Calculated properties

the aqueous conversion of [MoF3(OH)2(H2O)]⁻ (distorted octahedral, triplet) to [MoF3(OH)2]⁻ (trigonal bipyramidal, triplet), balanced by liquid water / ωB97M-V/SMD//B3LYP-D4 with no outer waters (remark: not checked against measurements) / standard Gibbs free energy change at 25 °C: 5.9 kJ mol⁻¹
the aqueous conversion of [Fe(C2H4O7P2)(H2O)4]²⁻ (octahedral, quintet, ligand bound by 2 phosphoryl O, protonated at alcohol O) to [Fe(C2H5O7P2)(OH)(H2O)]²⁻ (tetrahedral, quintet, ligand bound by 2 phosphoryl O, protonated at alcohol O and phosphoryl O), balanced by liquid water; ligand, in any protonation state: 1-hydroxyethane-1,1-diphosphonate / PBE0-D3(BJ)/SMD//B3LYP-D4 with no outer waters (remark: not checked against measurements) / standard Gibbs free energy change at 25 °C: -4.1 kJ mol⁻¹
aqueous conversion of [Y(NO3)(H2O)7]²⁺ (capped square antiprismatic, singlet, ligand bound by 2 O) to [Y(NO3)(H2O)6]²⁺ (square antiprismatic, singlet, ligand bound by 2 O), balanced by liquid water; ligand, in any protonation state: nitrate / ωB97M-V/SMD//B3LYP-D4 with no outer waters (remark: not checked against measurements) / standard Gibbs free energy change at 25 °C: -0.5 kJ mol⁻¹
the aqueous conversion of [Ga(C4H2O4)(H2O)4]⁺ (octahedral, singlet, ligand bound by 2 carboxyl O) to [Ga(C4H2O4)(H2O)5]⁺ (octahedral, singlet, ligand bound by 1 carboxyl O), balanced by liquid water; ligand, in any protonation state: maleate / ωB97M-V/SMD//B3LYP-D4 with 12 explicit outer waters and a learned potential's vibrations (remark: not checked against measurements; unsure by about 10 kJ/mol) / standard Gibbs free energy change at 25 °C: 15.0 kJ mol⁻¹
the aqueous conversion of [Cd(C3H4N2)(H2O)5]²⁺ (octahedral, singlet, ligand bound by 1 ring N, protonated at ring N) to [Cd(C3H4N2)(H2O)4]²⁺ (trigonal bipyramidal, singlet, ligand bound by 1 ring N, protonated at ring N), balanced by liquid water; ligand, in any protonation state: imidazole / LC-ωPBE-D3(BJ)/SMD//B3LYP-D4 with no outer waters (remark: not checked against measurements) / standard Gibbs free energy change at 25 °C: 7.6 kJ mol⁻¹
aqueous conversion of [Y(OH)3(H2O)4] (capped octahedral, singlet) to [Y(OH)3(H2O)3] (octahedral, singlet), equation balanced using liquid H2O / r2SCAN-D4/SMD//B3LYP-D4 with no outer waters (remark: not checked against measurements) / standard Gibbs free energy change at 25 °C: -12.6 kJ mol⁻¹
aqueous conversion of [Mg(NH3)(H2O)5]²⁺ (octahedral, singlet) to [Mg(NH3)(H2O)4]²⁺ (trigonal bipyramidal, singlet), equation balanced using liquid H2O / LC-ωPBE-D3(BJ)/SMD//B3LYP-D4 with no outer waters (remark: not checked against measurements) / standard Gibbs free energy change at 25 °C: 13.7 kJ mol⁻¹
aqueous conversion of [Co(HO2)(H2O2)(O2)(H2O)3] (octahedral, quintet, ligand bound by 2 O and 1 OH, protonated at O ×2 and coordinated O) to [Co(HO2)3(H2O)3] (octahedral, singlet, ligand bound by 3 O, protonated at O ×3), balanced by liquid water; ligand, in any protonation state: peroxide / r2SCAN-D4/SMD//B3LYP-D4 with no outer waters (remark: not checked against measurements; a ligand is largely a radical, so the oxidation state is only formal) / standard Gibbs free energy change at 25 °C: -36.0 kJ mol⁻¹
aqueous conversion of [Fe(CN)3(H2O)3]⁻ (octahedral, quintet, ligand bound by 3 C) to [Fe(CN)3(H2O)2]⁻ (trigonal bipyramidal, quintet, ligand bound by 3 C), balanced by liquid water; ligand, in any protonation state: cyanide / ωB97M-V/SMD//B3LYP-D4 with 12 explicit outer waters and a learned potential's vibrations (remark: not checked against measurements; unsure by about 10 kJ/mol; a species may have a lower form) / standard Gibbs free energy change at 25 °C: 23.0 kJ mol⁻¹
change from [TaO(OH)3(H2O)2] (distorted octahedron, spin multiplicity 1) to [Ta(OH)5] (trigonal bipyramid, spin multiplicity 1) in aqueous medium, equation balanced using liquid H2O / r2SCAN-D4/SMD//B3LYP-D4 with no outer waters (remark: not checked against measurements) / standard Gibbs free energy change at 25 °C: 3.8 kJ mol⁻¹
the aqueous conversion of [Co(C6H4O2)2]²⁻ (distorted tetrahedral, quartet, ligand bound by 4 phenolic O) to [Co(C6H4O2)(C6H5O2)(OH)]²⁻ (tetrahedral, quartet, ligand bound by 3 phenolic O, protonated at phenolic O), balanced by liquid water; ligand, in any protonation state: catecholate / PBE0-D3(BJ)/SMD//B3LYP-D4 with no outer waters (remark: not checked against measurements) / standard Gibbs free energy change at 25 °C: 21.6 kJ mol⁻¹
aqueous conversion of [Hg(NH3)(H2O)5]²⁺ (distorted octahedral, singlet) to [Hg(NH3)(H2O)]²⁺ (linear, singlet), equation balanced using liquid H2O / ωB97M-V/SMD//B3LYP-D4 with no outer waters (remark: not checked against measurements) / standard Gibbs free energy change at 25 °C: 13.2 kJ mol⁻¹